Computed values

When N on O's site next to Ta on Hf's site in monoclinic HfO2 in P21/c (charge -1, spin 1/2, on the O site with 4 Hf at a mean 2.20 Å, about C1 symmetry, nucleus: O with 2 Hf at 2.01 to 2.14 Å and 1 Ta at 2.05 Å, 2.05 Å from the atom with the most spin) is calculated with HSE06 hybrid DFT, the ¹⁷O A_iso is 3.65 MHz, the A_dip(¹⁷O) (A∥ = A_iso + 2A_dip) is -4.09 MHz, the ¹⁷O quadrupole coupling constant is -1.73 MHz, the EFG asymmetry (Vxx − Vyy)/Vzz is 0.85, the local spin population from Voronoi analysis is 0.044 electrons and the p-projected spin magnetization within the atom's PAW sphere is 0.007 electrons.
When the gallium–gallium complex (Ga_Al–Ga_Al) in alpha-aluminum oxide (charge +1, spin 1/2, about C1 symmetry, nucleus: O with 4 Al at 1.89 to 2.08 Å, 2.42 Å from the atom with the most spin) is calculated with HSE06 hybrid DFT, the ¹⁷O A_iso is -30.9 MHz, the A_dip(¹⁷O) (A∥ = A_iso + 2A_dip) is -40.9 MHz, the ¹⁷O quadrupole coupling constant is -2.53 MHz, the EFG asymmetry (Vxx − Vyy)/Vzz is 0.50, the local spin population from Voronoi analysis is 0.241 electrons and the atomic s spin population ρs (PAW sphere) is 0.006 electrons.
When a cobalt atom occupying a zirconium lattice site in monoclinic zirconium dioxide (charge 0, spin 5/2, about C1 symmetry, nucleus: O with 1 Co at 2.14 Å and 2 Zr at 2.26 to 2.29 Å, 2.14 Å from the atom with the most spin) is calculated with DD-PBE0 on HSE06 geometries, the ¹⁷O A_iso is -17.4 MHz, the A_dip(¹⁷O) (A∥ = A_iso + 2A_dip) is -23.8 MHz, the ¹⁷O quadrupole coupling constant is -14.1 MHz and the local spin population from Voronoi analysis is 0.918 electrons.
When the yttrium–vacancy complex (Y_Zr–v_O) in ordered Hf0.5Zr0.5O2 in #7 (polar orthorhombic phase, Hf and Zr in alternate (001) planes, charge 0, spin 1/2, on the O site with 1 Hf and 2 Zr at a mean 2.11 Å, about C1 symmetry, nucleus: O with 2 Hf at 2.04 to 2.13 Å and 1 Zr at 2.17 Å, 2.13 Å from the atom with the most spin) is calculated with DD-PBE0 on HSE06 geometries, the ¹⁷O A_iso is -7.87 MHz, the A_dip(¹⁷O) (A∥ = A_iso + 2A_dip) is -1.85 MHz, the ¹⁷O quadrupole coupling constant is 2.25 MHz and the local spin population from Voronoi analysis is 0.035 electrons.